Calculated properties

orthorhombic Ba5PdAu2O (Cmc21) by r²SCAN => Bader partial charge averaged over Ba sites 1.19 e, Bader partial charge averaged over Pd sites -1.52 e, Bader partial charge averaged over Au sites -1.48 e, Bader partial charge averaged over O sites -1.45 e